DFT results

In2Se2S [I41/amd] by r2SCAN+rVV10 => heat of formation -0.69 eV atom⁻¹
Co2IrPd4(1 1 7) slab [Amm2], slab: large by r2SCAN => H2O adsorption energy (r2SCAN) -0.56 eV, NH3 adsorption energy (r2SCAN) -1.15 eV, adsorption energy of H2O relative to that of NH3 at the r²SCAN level 0.59 eV
Ti4Hg2AlN2 [R3m] by r2SCAN => mean surface energy of the equilibrium morphology 1.18 J/m², largest {hkl} Wulff area fraction 45 %, Wulff shape flatness 1.6, degree of elongation of the equilibrium particle shape 1, sphericity of the equilibrium crystal shape 0.83, E_f of a 5 nm nanoparticle -0.900 eV atom⁻¹
Ca2Mg9Rh4 [I4/mmm], neutral missing Rh atom, Rh-rich by r2SCAN => E_form 0.44 eV